Simulation summary

ordered In0.75Ga0.25Sb (Amm2) / DFT (PBE) / enthalpy of formation -0.14 eV atom⁻¹
TiMoCN (R3m) / DFT (PBE) / enthalpy of formation -0.75 eV atom⁻¹
BaSc2Si2 (P4mm) / WC (remark: doubtful: it includes the strain energy of another functional's geometry) / enthalpy of formation -0.34 eV atom⁻¹
LaNi2Sn2 (I4/mmm) / DFT (r2SCAN) / enthalpy of formation -0.54 eV atom⁻¹
ScCu3Ga2O6 (C2/m) / DFT (r2SCAN) / enthalpy of formation -1.85 eV atom⁻¹
6H-SiC (P63mc), started as P63mc (form 1) / DFT (PBEsol) / enthalpy of formation -0.27 eV atom⁻¹; vs experiment: formation enthalpy = -65.2 kJ/mol (6H, 298 K)
Se5S (C2) / MACE-MPA-0+D3(BJ) (machine-learned potential) (remark: doubtful: it relaxed to a cell whose proportions differ from the given one's by over 8%) / enthalpy of formation 0.00 eV atom⁻¹
Na2PbO2 (P212121) / PBE+D3(BJ) (remark: doubtful: it includes the strain energy of another functional's geometry) / enthalpy of formation -1.34 eV atom⁻¹
Sr2Mn3P4 (Ibam) / DFT (PBE) / enthalpy of formation -0.74 eV atom⁻¹
AuIn4 (Ccce) / PBEsol+D3 (remark: doubtful: it includes the strain energy of another functional's geometry) / enthalpy of formation -0.10 eV atom⁻¹
rhombohedral BiFeO3 / DFT (PBE) / enthalpy of formation -1.21 eV atom⁻¹
rock-salt AlSb (Fm-3m) / DFT (PBE) / enthalpy of formation 0.04 eV atom⁻¹; vs experiment: AlSb (F-43m): formation enthalpy = -0.261 eV/atom (298 K)